With GGA-PBEsol, we obtain for Sn2CuAu2Ni [Immm] a min. optical phonon freq. at Γ (imag. as negative) of 54.55 cm^-1.
With GGA-PBEsol, we obtain for Hf3RhCo2 [P4/mmm] a min. optical phonon freq. at Γ (imag. as negative) of 56.64 cm^-1.